{"compound": "AgTlTe", "space_group": "Pnma", "system": "-0.8% biaxial strain in the (001) plane", "method": "r2SCAN+rVV10", "strain energy E_s [meV/atom]": 0.318, "⟨σ_∥⟩ (tension positive) [GPa]": -0.235}
{"compound": "Ag1 Cu1 Ge1 S2 Te1", "space_group": "Cm", "method": "r2SCANh", "calculated electronic band gap [eV]": 1.1}
{"compound": "Br6 Ge1 K2 Pb1", "space_group": "R3", "method": "DFT-LDA", "remark": "doubtful: it relaxed to a cell whose proportions differ from the given one's by over 8%", "bulk modulus K [GPa]": 26}
{"compound": "LaInSi2 (lanthanum indium silicide)", "space_group": "P-3m1", "method": "r²SCAN", "formation energy from the elements [eV/atom]": -0.5}
{"compound": "W3Ir intermetallic", "space_group": "Pm-3n", "method": "optB88-vdW", "bulk modulus K [GPa]": 318}
{"compound": "TiAl2Si (titanium aluminum silicide)", "space_group": "Cmcm", "method": "SCAN", "formation energy from the elements [eV/atom]": -0.3}
{"compound": "As3 La6 P1", "space_group": "Cm", "method": "GGA-PBEsol", "formation energy from the elements [eV/atom]": -1.2}
{"compound": "Mn6GaSn2Si3 (manganese gallium tin silicide)", "space_group": "Cmmm", "method": "GGA-PBEsol", "remark": "doubtful: the cell and its end members may not have kept one structure", "mixing enthalpy with respect to P4/mmm Mn2GaSi and P4/mmm Mn2SnSi [meV/atom]": 2.592}
{"compound": "Al1 Li1 O8 Se2", "space_group": "C2/m", "method": "r2SCAN+D3(BJ)", "average electronic part of the relative permittivity": 2.901, "static refractive index n(0) averaged over directions": 1.703}
{"compound": "Hg2 S1 Te3 Zn2", "space_group": "Pm", "method": "r²SCAN", "calculated electronic band gap [eV]": 0.0}
{"compound": "AlO (aluminum oxide)", "space_group": "I4/mmm", "method": "HISS", "maximum phonon frequency at Γ (simulation cell) [cm^-1]": 771.4}
{"compound": "La4Se5S", "space_group": "P-1", "method": "PET-MAD-S 1.6 (machine-learned potential)", "Hill shear modulus [GPa]": 20.62, "Young's modulus E in the Hill approximation [GPa]": 52.38, "ν_VRH": 0.270, "polycrystalline P-wave velocity [km/s]": 3.676, "isotropic aggregate V_S [km/s]": 2.063, "Debye temperature from elastic wave velocities [K]": 211.7}